Computed values

PBE+D3(BJ) run on TlGa3Ge4Te4 (space group Cm, No. 8), free-standing 2D crystal, 2L (remark: doubtful) finished: ionization potential = 4.48 eV
GGA-PBE run on Ba2Si (space group Fm-3m, No. 225), (111) surface, t_film = 4.6 Å (remark: doubtful: it includes the strain energy of another functional's geometry) finished: surface energy = 0.32 J/m²
DFT-LDA run on PbO (space group Pmn21), sheet, 2 layers finished: hole mass (harmonic mean over directions) = 2.418 m_e
r2SCAN meta-GGA run on Ca2InN (space group Cmcm), (001) surface, 12.5 Å film (remark: doubtful) finished: density of states at the Fermi level = 0.375 states/eV per atom